Within PBE, SnSi5GeC5 (Cm) is found to have a mixing energy relative to SnSi5Ge6 and SnSi5C6 in the Cm structure of 246.3 meV/atom.